Computed values

With DD-PBE0 on HSE06 geometries, we obtain for the (Cd_Ga + Zn_Ga) complex in gallium phosphide (charge -1, spin 1/2, about Cs symmetry, nucleus: Cd with 4 P at 2.48 to 2.55 Å, part of the defect, 2.55 Å from the atom with the most spin) (remark: the isotropic part lacks core polarization) an isotropic ¹¹¹Cd hyperfine coupling a of 104 MHz and an axial ¹¹¹Cd hyperfine coupling b (A∥ = a + 2b) of -29.4 MHz.